We ran B3LYP-D4/C-PCM with no outer waters on [Fe(C6H9N3O2)(OH)(H2O)3]2+ (solvent: water) (octahedral, sextet, ligand bound by 1 carboxyl O and 1 ring N, protonated at amine N and ring N; ligand, in any protonation state: L-histidinate) and found that its Fe–O coordination distance for the bound carboxyl group is 2.041 Å, its bond length d(Fe–N) to the ligand's ring donor atom is 2.104 Å, its Fe–OH distance is 1.844 Å, its shortest bond distance between iron and an aqua ligand is 2.122 Å and its Fe–H2O bond length (max) is 2.151 Å.